{"compound": "gaseous BPhCl2", "system": "name: dichloro(phenyl)borane", "method": "ωB97M-V//ωB97X-D3(BJ)", "C 2p weight in the excess-electron MO of the relaxed anion [%]": 56, "B 2p weight in the excess-electron MO of the relaxed anion [%]": 26, "Cl 3p weight in the excess-electron MO of the relaxed anion [%]": 9, "fraction of the relaxed anion's excess-electron orbital outside the occupied free-atom shells [%]": 10, "rms radius of the anion orbital holding the extra electron after geometry relaxation [Å]": 2.4}
{"compound": "gaseous BMe2(Me-amd)", "system": "name: (N,N'-dimethylacetamidinato)dimethylborane", "method": "ωB97M-V//ωB97X-D3(BJ)", "remark": "the ion is at best metastable", "C 2p weight in the excess-electron MO of the relaxed anion [%]": 42, "N 2p weight in the excess-electron MO of the relaxed anion [%]": 25, "H 1s weight in the excess-electron MO of the relaxed anion [%]": 11, "C 2s weight in the excess-electron MO of the relaxed anion [%]": 7, "fraction of the relaxed anion's excess-electron orbital outside the occupied free-atom shells [%]": 12, "rms radius of the anion orbital holding the extra electron after geometry relaxation [Å]": 2.2}